Simulation summary

Holes in MgZn3O4 (Pmn21) was studied in r²SCAN with spin–orbit coupling, where its Seebeck coefficient at 900 K and a carrier concentration of 1e+18 cm⁻³ equals 831 μV/K, its Seebeck coefficient at 900 K and a carrier concentration of 1e+19 cm⁻³ equals 633 μV/K, its Seebeck coefficient at 900 K and a carrier concentration of 1e+20 cm⁻³ equals 435 μV/K and its Seebeck coefficient at 900 K and a carrier concentration of 1e+21 cm⁻³ equals 241 μV/K. Holes in the valence band of ordered Mg₀.₅Hg₀.₅O (R3̄m) was studied in r²SCAN with spin–orbit coupling, where its Seebeck coefficient at 900 K and a carrier concentration of 1e+18 cm⁻³ equals 831 μV/K, its Seebeck coefficient at 900 K and a carrier concentration of 1e+19 cm⁻³ equals 633 μV/K, its Seebeck coefficient at 900 K and a carrier concentration of 1e+20 cm⁻³ equals 436 μV/K and its Seebeck coefficient at 900 K and a carrier concentration of 1e+21 cm⁻³ equals 248 μV/K. Within r²SCAN with spin–orbit coupling, holes in YInO3 (R-3c) is found to have a Seebeck coefficient at 900 K and a carrier concentration of 1e+18 cm⁻³ of 827 μV/K, a Seebeck coefficient at 900 K and a carrier concentration of 1e+19 cm⁻³ of 629 μV/K, a Seebeck coefficient at 900 K and a carrier concentration of 1e+20 cm⁻³ of 431 μV/K and a Seebeck coefficient at 900 K and a carrier concentration of 1e+21 cm⁻³ of 233 μV/K. Within r²SCAN with spin–orbit coupling, holes in the valence band of kyawthuite (BiSbO₄) is found to have a Seebeck coefficient at 900 K and a carrier concentration of 1e+18 cm⁻³ of 813 μV/K, a Seebeck coefficient at 900 K and a carrier concentration of 1e+19 cm⁻³ of 614 μV/K, a Seebeck coefficient at 900 K and a carrier concentration of 1e+20 cm⁻³ of 417 μV/K and a Seebeck coefficient at 900 K and a carrier concentration of 1e+21 cm⁻³ of 226 μV/K. Electron transport in chalcopyrite ZnSiSb₂ was studied in HSE06 with spin–orbit coupling, where its Seebeck coefficient at 900 K and a carrier concentration of 1e+18 cm⁻³ equals -666 μV/K, its Seebeck coefficient at 900 K and a carrier concentration of 1e+19 cm⁻³ equals -489 μV/K, its Seebeck coefficient at 900 K and a carrier concentration of 1e+20 cm⁻³ equals -295 μV/K and its Seebeck coefficient at 900 K and a carrier concentration of 1e+21 cm⁻³ equals -128 μV/K. Within r²SCAN with spin–orbit coupling, holes in NaAlP2S6 (Fdd2) is found to have a Seebeck coefficient at 900 K and a carrier concentration of 1e+18 cm⁻³ of 798 μV/K, a Seebeck coefficient at 900 K and a carrier concentration of 1e+19 cm⁻³ of 599 μV/K, a Seebeck coefficient at 900 K and a carrier concentration of 1e+20 cm⁻³ of 400 μV/K and a Seebeck coefficient at 900 K and a carrier concentration of 1e+21 cm⁻³ of 199 μV/K. Within HSE06 with spin–orbit coupling, electrons in Mg4Se3S (Pm-3m) is found to have a Seebeck coefficient at 900 K and a carrier concentration of 1e+18 cm⁻³ of -534 μV/K, a Seebeck coefficient at 900 K and a carrier concentration of 1e+19 cm⁻³ of -341 μV/K and a Seebeck coefficient at 900 K and a carrier concentration of 1e+20 cm⁻³ of -178 μV/K. Holes in the valence band of Li₂Ga₂GeS₆ (Fdd2) was studied in r²SCAN with spin–orbit coupling, where its Seebeck coefficient at 900 K and a carrier concentration of 1e+18 cm⁻³ equals 749 μV/K, its Seebeck coefficient at 900 K and a carrier concentration of 1e+19 cm⁻³ equals 551 μV/K, its Seebeck coefficient at 900 K and a carrier concentration of 1e+20 cm⁻³ equals 355 μV/K and its Seebeck coefficient at 900 K and a carrier concentration of 1e+21 cm⁻³ equals 173 μV/K. Within r²SCAN with spin–orbit coupling, electron transport in β-SeO₂ is found to have a Seebeck coefficient at 900 K and a carrier concentration of 1e+18 cm⁻³ of -788 μV/K, a Seebeck coefficient at 900 K and a carrier concentration of 1e+19 cm⁻³ of -590 μV/K, a Seebeck coefficient at 900 K and a carrier concentration of 1e+20 cm⁻³ of -393 μV/K and a Seebeck coefficient at 900 K and a carrier concentration of 1e+21 cm⁻³ of -205 μV/K. Electron transport in Ca₃VN₃ (Cmcm) was studied in HSE06 with spin–orbit coupling, where its Seebeck coefficient at 900 K and a carrier concentration of 1e+18 cm⁻³ equals -783 μV/K, its Seebeck coefficient at 900 K and a carrier concentration of 1e+19 cm⁻³ equals -584 μV/K, its Seebeck coefficient at 900 K and a carrier concentration of 1e+20 cm⁻³ equals -386 μV/K and its Seebeck coefficient at 900 K and a carrier concentration of 1e+21 cm⁻³ equals -190 μV/K. Holes in the valence band of Sr₂Bi₂O₂Te₃ (C2/m) was studied in HSE06 with spin–orbit coupling, where its Seebeck coefficient at 900 K and a carrier concentration of 1e+18 cm⁻³ equals 432 μV/K, its Seebeck coefficient at 900 K and a carrier concentration of 1e+19 cm⁻³ equals 412 μV/K, its Seebeck coefficient at 900 K and a carrier concentration of 1e+20 cm⁻³ equals 229 μV/K and its Seebeck coefficient at 900 K and a carrier concentration of 1e+21 cm⁻³ equals 80 μV/K. Holes in the valence band of Cu₂MgTiSe₄ (I4̄2m) was studied in HSE06 with spin–orbit coupling, where its Seebeck coefficient at 900 K and a carrier concentration of 1e+18 cm⁻³ equals 807 μV/K, its Seebeck coefficient at 900 K and a carrier concentration of 1e+19 cm⁻³ equals 609 μV/K, its Seebeck coefficient at 900 K and a carrier concentration of 1e+20 cm⁻³ equals 411 μV/K and its Seebeck coefficient at 900 K and a carrier concentration of 1e+21 cm⁻³ equals 215 μV/K. Within HSE06 with spin–orbit coupling, electrons in Ca2LaTaN4 (Pmn21) is found to have a Seebeck coefficient at 900 K and a carrier concentration of 1e+18 cm⁻³ of -662 μV/K, a Seebeck coefficient at 900 K and a carrier concentration of 1e+19 cm⁻³ of -464 μV/K, a Seebeck coefficient at 900 K and a carrier concentration of 1e+20 cm⁻³ of -271 μV/K and a Seebeck coefficient at 900 K and a carrier concentration of 1e+21 cm⁻³ of -117 μV/K. Electron transport in YZrF₇ (P2₁) was studied in r²SCAN with spin–orbit coupling, where its Seebeck coefficient at 900 K and a carrier concentration of 1e+18 cm⁻³ equals -802 μV/K, its Seebeck coefficient at 900 K and a carrier concentration of 1e+19 cm⁻³ equals -604 μV/K, its Seebeck coefficient at 900 K and a carrier concentration of 1e+20 cm⁻³ equals -405 μV/K and its Seebeck coefficient at 900 K and a carrier concentration of 1e+21 cm⁻³ equals -207 μV/K. Within r²SCAN with spin–orbit coupling, electrons in In2O(AsO4) (P-1) is found to have a Seebeck coefficient at 900 K and a carrier concentration of 1e+18 cm⁻³ of -627 μV/K, a Seebeck coefficient at 900 K and a carrier concentration of 1e+19 cm⁻³ of -429 μV/K, a Seebeck coefficient at 900 K and a carrier concentration of 1e+20 cm⁻³ of -235 μV/K and a Seebeck coefficient at 900 K and a carrier concentration of 1e+21 cm⁻³ of -75 μV/K. Electron transport in t-CPPD (Ca₂P₂O₇·2H₂O) was studied in r²SCAN with spin–orbit coupling, where its Seebeck coefficient at 900 K and a carrier concentration of 1e+18 cm⁻³ equals -559 μV/K, its Seebeck coefficient at 900 K and a carrier concentration of 1e+19 cm⁻³ equals -362 μV/K and its Seebeck coefficient at 900 K and a carrier concentration of 1e+20 cm⁻³ equals -176 μV/K. Within HSE06 with spin–orbit coupling, electrons in SrGa2As2 (P2/m) is found to have a Seebeck coefficient at 900 K and a carrier concentration of 1e+18 cm⁻³ of -526 μV/K, a Seebeck coefficient at 900 K and a carrier concentration of 1e+19 cm⁻³ of -363 μV/K, a Seebeck coefficient at 900 K and a carrier concentration of 1e+20 cm⁻³ of -221 μV/K and a Seebeck coefficient at 900 K and a carrier concentration of 1e+21 cm⁻³ of -104 μV/K. Electron transport in Sr₃AlSb₃ (Cmce) was studied in HSE06 with spin–orbit coupling, where its Seebeck coefficient at 900 K and a carrier concentration of 1e+18 cm⁻³ equals -457 μV/K, its Seebeck coefficient at 900 K and a carrier concentration of 1e+19 cm⁻³ equals -380 μV/K, its Seebeck coefficient at 900 K and a carrier concentration of 1e+20 cm⁻³ equals -208 μV/K and its Seebeck coefficient at 900 K and a carrier concentration of 1e+21 cm⁻³ equals -75 μV/K. Holes in the valence band of ordered chalcopyrite ZnSnP₂ was studied in HSE06 with spin–orbit coupling, where its Seebeck coefficient at 900 K and a carrier concentration of 1e+18 cm⁻³ equals 671 μV/K, its Seebeck coefficient at 900 K and a carrier concentration of 1e+19 cm⁻³ equals 473 μV/K, its Seebeck coefficient at 900 K and a carrier concentration of 1e+20 cm⁻³ equals 280 μV/K and its Seebeck coefficient at 900 K and a carrier concentration of 1e+21 cm⁻³ equals 112 μV/K. Electrons in SnSe2 (R-3m) was studied in r²SCAN with spin–orbit coupling (remark: The undoped crystal's own electrons and holes change the coefficient by 10 μV/K or more up to 10¹⁸ per cm³ at 600 K and up to 10¹⁹ at 900 K, and the second set's often at heavier doping and lower temperature too. Those values hang on the gap, and on giving electrons and holes the same relaxation time. r2SCAN usually makes a gap too narrow. HSE06 gives these bands a gap of 0.95 eV), where its Seebeck coefficient at 900 K and a carrier concentration of 1e+18 cm⁻³ equals -167 μV/K, its Seebeck coefficient at 900 K and a carrier concentration of 1e+19 cm⁻³ equals -263 μV/K, its Seebeck coefficient at 900 K and a carrier concentration of 1e+20 cm⁻³ equals -216 μV/K and its Seebeck coefficient at 900 K and a carrier concentration of 1e+21 cm⁻³ equals -74 μV/K. Holes in the valence band of monoclinic Cu₂SiS₃ (Cc) was studied in r²SCAN with spin–orbit coupling (remark: The undoped crystal's own electrons and holes change the coefficient by 10 μV/K or more up to 10¹⁹ per cm³ at 900 K, and the second set's often at heavier doping and lower temperature too. Those values hang on the gap, and on giving electrons and holes the same relaxation time. r2SCAN usually makes a gap too narrow. HSE06 gives these bands a gap of 1.75 eV), where its Seebeck coefficient at 900 K and a carrier concentration of 1e+18 cm⁻³ equals 240 μV/K, its Seebeck coefficient at 900 K and a carrier concentration of 1e+19 cm⁻³ equals 522 μV/K, its Seebeck coefficient at 900 K and a carrier concentration of 1e+20 cm⁻³ equals 341 μV/K and its Seebeck coefficient at 900 K and a carrier concentration of 1e+21 cm⁻³ equals 177 μV/K. Electron transport in Li₃RhH₄ (Cmcm) was studied in r²SCAN with spin–orbit coupling (remark: The undoped crystal's own electrons and holes change the coefficient by 10 μV/K or more up to 10¹⁹ per cm³ at 600 K and up to 10¹⁹ at 900 K, and the second set's often at heavier doping and lower temperature too. Those values hang on the gap, and on giving electrons and holes the same relaxation time. r2SCAN usually makes a gap too narrow. HSE06 gives these bands a gap of 1.00 eV), where its Seebeck coefficient at 900 K and a carrier concentration of 1e+18 cm⁻³ equals -58 μV/K, its Seebeck coefficient at 900 K and a carrier concentration of 1e+19 cm⁻³ equals -179 μV/K, its Seebeck coefficient at 900 K and a carrier concentration of 1e+20 cm⁻³ equals -251 μV/K and its Seebeck coefficient at 900 K and a carrier concentration of 1e+21 cm⁻³ equals -109 μV/K. Within r²SCAN with spin–orbit coupling, electron transport in La₄N₂Te₂Se (C2/m) (remark: The undoped crystal's own electrons and holes change the coefficient by 10 μV/K or more up to 10¹⁸ per cm³ at 900 K, and the second set's often at heavier doping and lower temperature too. Those values hang on the gap, and on giving electrons and holes the same relaxation time. r2SCAN usually makes a gap too narrow. HSE06 gives these bands a gap of 1.21 eV) is found to have a Seebeck coefficient at 900 K and a carrier concentration of 1e+18 cm⁻³ of -351 μV/K, a Seebeck coefficient at 900 K and a carrier concentration of 1e+19 cm⁻³ of -472 μV/K, a Seebeck coefficient at 900 K and a carrier concentration of 1e+20 cm⁻³ of -281 μV/K and a Seebeck coefficient at 900 K and a carrier concentration of 1e+21 cm⁻³ of -85 μV/K. Holes in the valence band of ZrTi₂Ni₉ (R3̄m) was studied in HSE06 with spin–orbit coupling, where its Seebeck coefficient at 900 K and a carrier concentration of 1e+18 cm⁻³ equals 16 μV/K, its Seebeck coefficient at 900 K and a carrier concentration of 1e+19 cm⁻³ equals 16 μV/K, its Seebeck coefficient at 900 K and a carrier concentration of 1e+20 cm⁻³ equals 17 μV/K and its Seebeck coefficient at 900 K and a carrier concentration of 1e+21 cm⁻³ equals 28 μV/K.